Calculated properties

At the RPBE at r2SCAN's lattice level, Al on Ge's site next to N on O's site in α-quartz GeO2 (space group P3121) (charge +1, C1 symmetry, local vibrational mode: the highest of 5 found about its light atoms, mainly a stretch of O-N) (remark: its lab check passed, but had no case like this) shows a harm. freq. of 1129 1/cm. At the rev-vdW-DF2 level, the band of the bend of CH bonded to two C and Ru (mixed with the C-C stretch of CH bonded to two C and Ru; the 3rd highest in wavenumber of 5 such; 2 modes per cell) at the reacting site before the step O-Ru(C5H5)* + H2O + H2O → O-Ru(OH)* + CpH + H2O (earlier: RuCp2 binds at O-H and loses Cp as CpH) on α-cristobalite SiO2(101) with a single-silanol density of 4.9 nm⁻² (cell covering 1.6 square nanometres) (remark: such values missed their lab check in r2SCAN+rVV10) shows an ω_harm (intensity-weighted mean) of 1027 1/cm.